Computed values

We ran r²SCAN+U on RhCuKF6 in Imma, orthorhombic and found that its net spin moment is 0.00 μB/atom. When SnTi6Sb in Pm-3, cubic is calculated with r2SCAN meta-GGA, the net spin moment is 0.78 μB/atom. When KIrHF6 in P1, triclinic is calculated with r2SCAN meta-GGA, the net spin moment is 0.11 μB/atom. We ran r2SCAN meta-GGA on VPd5Ag2 in I4/mmm and found that its net spin moment is 0.00 μB/atom.